We ran r²SCAN on monoclinic Nb6Cr (space group C2/m) (+2% biaxial strain in the (010) plane) and found that its density of electronic states g(E) within roughly 0.2 eV on either side of the Fermi level is 1.203 states/eV per atom, its ΔE vs. the undeformed cell is 8.169 meV atom⁻¹ and its average in-plane stress (tensile positive) is 3.910 GPa. When Ti2NbMn3 (space group P4/mmm) is calculated with LDA, the density of electronic states g(E) within roughly 0.2 eV on either side of the Fermi level is 0.837 states/eV per atom. When monoclinic AuAsSe (space group P2_1/m) is calculated with mBEEF, the density of electronic states g(E) within roughly 0.2 eV on either side of the Fermi level is 0.430 states/eV per atom. When orthorhombic Ta5VPtSb (space group Pmm2) is calculated with PBEsol, the density of electronic states g(E) within roughly 0.2 eV on either side of the Fermi level is 1.276 states/eV per atom, the degree of spin polarisation around EF is 1.71 %, the isotropic shear modulus μ (Hill approximation) is 64.82 GPa, the Young's modulus (Voigt–Reuss–Hill average) is 176.6 GPa, the largest local spin magnetic moment μ_spin is 0.597 μ_B and the νH is 0.362. When monoclinic InGa3N3Sb (space group Cm) (on the lattice of InAl3N3Sb) is calculated with OFR2, the density of electronic states g(E) within roughly 0.2 eV on either side of the Fermi level is 0.388 states/eV per atom. When hexagonal Sn4C2TeSe (space group P-6m2) (at 9 GPa) is calculated with r²SCAN (remark: doubtful), the density of electronic states g(E) within roughly 0.2 eV on either side of the Fermi level is 0.350 states/eV per atom. We ran MS-B86bl on hexagonal Nb2AuC (space group P6_3/mmc) (+2% biaxial strain in the (11-20) plane) and found that its density of electronic states g(E) within roughly 0.2 eV on either side of the Fermi level is 0.527 states/eV per atom. We ran PBEsol on CoAgRu6 (space group P2/m) and found that its density of electronic states g(E) within roughly 0.2 eV on either side of the Fermi level is 1.100 states/eV per atom, its degree of spin polarisation around EF is -16.22 %, its isotropic shear modulus μ (Hill approximation) is 150.4 GPa, its Young's modulus (Voigt–Reuss–Hill average) is 381.9 GPa, its largest local spin magnetic moment μ_spin is 1.468 μ_B and its νH is 0.269. We ran r²SCAN+rVV10 on AuRh7 (space group Fm-3m) (+2.4% uniaxial strain along [110], other dimensions held) and found that its density of electronic states g(E) within roughly 0.2 eV on either side of the Fermi level is 1.627 states/eV per atom, its ΔE vs. the undeformed cell is 10.64 meV atom⁻¹ and its uniaxial tensile stress (negative in compression) is 9.731 GPa. We ran AM05 on cubic Co2CuSn (space group Fm-3m) and found that its density of electronic states g(E) within roughly 0.2 eV on either side of the Fermi level is 0.891 states/eV per atom and its mean Fermi speed is 2.404 10⁵ m/s. We ran PBEsol on Ir2Pd2SbAs (space group P4mm) and found that its density of electronic states g(E) within roughly 0.2 eV on either side of the Fermi level is 0.159 states/eV per atom. We ran HSE06 on rhombohedral BaTiP2 (space group R-3m) (on the lattice of BaHfP2) and found that its density of electronic states g(E) within roughly 0.2 eV on either side of the Fermi level is 0.123 states/eV per atom, its isotropic shear modulus μ (Hill approximation) is 38.01 GPa, its Young's modulus (Voigt–Reuss–Hill average) is 92.33 GPa, its single-crystal elastic constant C11 is 96.38 GPa, its single-crystal elastic constant C12 is 26.04 GPa and its single-crystal elastic constant C13 is 30.30 GPa.